DFT-PBEsol gives Hf2CN (P4/mmm, No. 123) a density of states within about 0.2 eV of the Fermi energy of 0.216 states/eV per atom and a mean Fermi velocity ⟨vF⟩ of 9.067 10⁵ m/s.
DFT (LDA) predicts that the (100) facet of MoPt2-type VNi2 (thickness t = 6.3 Å) has a density of states within about 0.2 eV of the Fermi energy of 1.239 states/eV per atom.
DFT-PBE gives Ta2Si (ditantalum silicide) (I4/mcm, No. 140) a density of states within about 0.2 eV of the Fermi energy of 0.557 states/eV per atom.
r2SCAN+D3(BJ) predicts that the (010) facet of ZrWGe2Si2 (Amm2, No. 38) (thickness t = 4.8 Å) has a density of states within about 0.2 eV of the Fermi energy of 0.619 states/eV per atom.
PBE+rVV10L predicts that the (001) facet of rock salt titanium mononitride (thickness t = 17.0 Å) has a density of states within about 0.2 eV of the Fermi energy of 0.433 states/eV per atom.
DFT-PBE gives Cs2ZrPAs (Immm, No. 71) a density of states within about 0.2 eV of the Fermi energy of 1.139 states/eV per atom.
BLYP predicts that the (101) surface of CuO (P42/mmc) (5.0 Å film) has a density of states within about 0.2 eV of the Fermi energy of 0.636 states/eV per atom.
DFT-PBE predicts that the (0001) facet of Nb3Te4 (P63/m, No. 176) (thickness t = 9.1 Å) has a density of states within about 0.2 eV of the Fermi energy of 0.817 states/eV per atom.
PBE+D3(BJ) predicts that a 2D slab of YNbSe4 (P2/m, No. 10) (number of layers: 1) has a density of states within about 0.2 eV of the Fermi energy of 0.158 states/eV per atom.
DFT (LDA) gives the (100) facet of IrO2 (iridium dioxide) (P42/mnm, No. 136) (thickness t = 9.1 Å) a density of states within about 0.2 eV of the Fermi energy of 0.746 states/eV per atom.
DFT-PBEsol gives the (001) facet of TiTa2N3 (I4/mmm, No. 139) (thickness t = 13.0 Å) a density of states within about 0.2 eV of the Fermi energy of 0.439 states/eV per atom.
DFT-PBEsol gives the (100) surface of MgAg3 (I4/mmm) (10.2 Å film) a density of states within about 0.2 eV of the Fermi energy of 0.391 states/eV per atom.